Calculations on ordered ScSeI0.5Br0.5 (Pmm2) with HSE06 yield a calculated VBM–CBM gap of 2.3 eV. Calculations on RbCuC2 (P42/mmc) with HSE06 yield a calculated VBM–CBM gap of 3.1 eV. Calculations on NaCuFe2O4 (P21) with r2SCAN yield a calculated VBM–CBM gap of 1.8 eV. Calculations on Fe7O10 (C2/m) with r²SCAN+U yield a calculated VBM–CBM gap of 0.8 eV. Calculations on CuNiPtS3 (P-4m2) with r2SCAN yield a calculated VBM–CBM gap of 0.0 eV. Calculations on CaYMn2O6 (Pmn21) with r2SCAN yield a calculated VBM–CBM gap of 0.0 eV. With r²SCAN+rVV10, we obtain for YAlCrS4 (I-4) a calculated VBM–CBM gap of 1.2 eV. Calculations on BeSiB2P4 (I-4) with PBE yield a calculated VBM–CBM gap of 0.9 eV. Calculations on Cu2ZnSnS4 (Pm) with HSE06 yield a calculated VBM–CBM gap of 0.2 eV. With r2SCAN, we obtain for Rh6Sn4B (P-6m2) a calculated VBM–CBM gap of 0.0 eV. With r2SCAN, we obtain for Ba2Pt3H12 (I4/mmm) a calculated VBM–CBM gap of 0.0 eV. With r2SCAN, we obtain for zircon-type TbVO4 (remark: 4f levels left out) a calculated VBM–CBM gap of 3.3 eV. With DD-RSH-CAM with spin-orbit coupling, we obtain for Rb4SnCl6 (R-3c) a calculated VBM–CBM gap of 6.0 eV. With HSE06, we obtain for CoSeCl (C2/m) a calculated VBM–CBM gap of 2.1 eV. With HSE06, we obtain for CsAcCdTe3 (Cmcm) a calculated VBM–CBM gap of 2.5 eV. Calculations on Ca2Ti3O8 (C2/m) with r2SCAN yield a calculated VBM–CBM gap of 3.2 eV. Calculations on Tl4CuInTe4 (I222) with HSE06 yield a calculated VBM–CBM gap of 0.7 eV. With r²SCAN+rVV10, we obtain for BeCN2 (Cm) a calculated VBM–CBM gap of 3.9 eV. Calculations on RbMgBr3 (P63/mmc) with HSE06 yield a calculated VBM–CBM gap of 5.2 eV. With HSE06, we obtain for Sn2IF3 (Cmcm) a calculated VBM–CBM gap of 3.1 eV. Calculations on FeMoCl6 (R3) with r²SCAN+U+rVV10 yield a calculated VBM–CBM gap of 1.7 eV. Calculations on Tl2CaF4 (Pbam) with HSE06 yield a calculated VBM–CBM gap of 3.3 eV. Calculations on Na2AgBr3 (P-3m1) with DD-RSH-CAM with spin-orbit coupling yield a calculated VBM–CBM gap of 4.9 eV. With HSE06, we obtain for CuPdGaGeSe4 (I-4) a calculated VBM–CBM gap of 0.0 eV. Calculations on Sr5CaPb3 (Imm2) with HSE06 yield a calculated VBM–CBM gap of 0.8 eV. Calculations on rock-salt CoO (Fm-3m) with HSE06+D3 yield a calculated VBM–CBM gap of 2.9 eV. With r²SCAN+U, we obtain for FeGe2SbO8 (Pm) a calculated VBM–CBM gap of 1.9 eV. Calculations on VClF2 (I41/amd) with r2SCAN yield a calculated VBM–CBM gap of 0.7 eV. Calculations on SrB2O4 (C2/c) with HSE06 yield a calculated VBM–CBM gap of 7.0 eV. With HSE06, we obtain for Hf2RhIrBi2 (P-4m2) a calculated VBM–CBM gap of 0.5 eV. With r²SCAN+U, we obtain for ScWO4 (Pnc2) a calculated VBM–CBM gap of 1.3 eV. Calculations on LiSc2Mg2Ti2C (R-3m) with PBEsol yield a calculated VBM–CBM gap of 0.0 eV.